DFT results

Compound	Symmetry	lab value	Functional	Result
ditellurium pentoxide (Te2O5)	P21, no. 4	density = 5.69 g/cm³	r²SCAN	density 5.58 g cm⁻³; ΔE vs. competing phases -7 meV atom⁻¹; crystal binding energy relative to isolated atoms 3.68 eV per atom
MnFe4Ga	P-1	-	r²SCAN	density 7.70 g cm⁻³; ΔE vs. competing phases 50 meV atom⁻¹; crystal binding energy relative to isolated atoms 4.17 eV per atom; density of states at the Fermi level 0.57 per eV per atom
Y3Rh2Si3	Cmcm	-	r²SCAN	density 6.04 g cm⁻³; ΔE vs. competing phases 5 meV atom⁻¹; crystal binding energy relative to isolated atoms 5.71 eV per atom; density of states at the Fermi level 0.47 per eV per atom
Ge3La2Ni4Zn	P4mm, no. 99	-	r²SCAN	density 7.62 g cm⁻³; ΔE vs. competing phases 45 meV atom⁻¹; crystal binding energy relative to isolated atoms 4.55 eV per atom; density of states at the Fermi level 0.75 per eV per atom
O7SnTiY2	Imma, no. 74	-	r²SCAN	density 5.63 g cm⁻³; ΔE vs. competing phases 10 meV atom⁻¹; crystal binding energy relative to isolated atoms 6.52 eV per atom
KO6Os2	Fd-3m, no. 227	-	r²SCAN	density 6.67 g cm⁻³; ΔE vs. competing phases 21 meV atom⁻¹; crystal binding energy relative to isolated atoms 5.11 eV per atom; density of states at the Fermi level 0.25 per eV per atom
ordered Mg0.75Zn0.25Te	P-43m, no. 215	-	r²SCAN	density 4.15 g cm⁻³; ΔE vs. competing phases 15 meV atom⁻¹; crystal binding energy relative to isolated atoms 2.88 eV per atom
IrZnZr2	Fm-3m, no. 225	-	r²SCAN	density 10.07 g cm⁻³; ΔE vs. competing phases 133 meV atom⁻¹; crystal binding energy relative to isolated atoms 5.55 eV per atom; density of states at the Fermi level 0.86 per eV per atom
Nb12SbSn3	Pmmm, no. 47	-	r²SCAN	density 8.89 g cm⁻³; ΔE vs. competing phases 1 meV atom⁻¹; crystal binding energy relative to isolated atoms 5.85 eV per atom; density of states at the Fermi level 1.43 per eV per atom
Hf5O2	C2/c, no. 15	-	r²SCAN	density 13.42 g cm⁻³; ΔE vs. competing phases 24 meV atom⁻¹; crystal binding energy relative to isolated atoms 7.00 eV per atom; density of states at the Fermi level 0.26 per eV per atom
NTiZr3	P21/m, no. 11	-	r²SCAN	density 6.14 g cm⁻³; ΔE vs. competing phases 132 meV atom⁻¹; crystal binding energy relative to isolated atoms 6.03 eV per atom; density of states at the Fermi level 0.90 per eV per atom
BaMg5Sb4	P-3m1, no. 164	-	r²SCAN	density 4.23 g cm⁻³; ΔE vs. competing phases 19 meV atom⁻¹; crystal binding energy relative to isolated atoms 2.80 eV per atom